Formula & System & Method & Remark & Result \\
\hline
m-HfO$_{2}$(001) between two Ti$_{3}$AlC(001) contacts & added N atom (bonded to 6 Ti at 2.00 to 2.08 Å; 2.1 Å into the electrode from the electrode's outer plane) at N on C's site (2.1 Å into the electrode from the electrode's outer plane) in a stack & r2SCAN ΔSCF & atoms' shifts narrowly missed their lab check; one small model of the interface; the stack's own moments are left out & N 1s core-electron binding energy (CEBE) from the Fermi level, with one-line calibration to experiment 397.24 eV \\
interstitial H near the interface of ZrO2/SiO2 on Si(001) & 0.7 Å into the amorphous SiO2 from interface 1, the upper (001) face of Si against SiO2, bonded to 2 Si at charge +1, bonded to 1 Zr at charge -1 & HSE06 & one site in one model; its depth differs with its charge; this method missed its lab check; includes rebonding & ΔQ (+1/-1) 10.2 amu^½ Å \\